r²SCAN predicts that monoclinic Mn2Cu3Cl10 in C2/m has a mass per unit volume of 3.34 g/cm^3, an energy above the convex hull of competing phases of 28 meV/atom and an energy of cohesion of 3.14 eV atom⁻¹.